At the harmonic transition-state theory on RPBE//rev-vdW-DF2 level, the reaction MoH2Cp2* → MoH2(cyclo[CCHCHCHCH])(Cp)* + H* on Mo(321) precovered with 10.8 O per nm² (1.67 nm² cell) (remark: the barrier may be too low, as DFT didn't follow the whole path; the path may rise further; only an estimate, as no saddle converged; may be too fast, as any rise to the separated fragments isn't counted) shows a log10 γ (reaction probability per gas-phase collision with the surface, no blocking by the layer, 300 °C) of -17.6.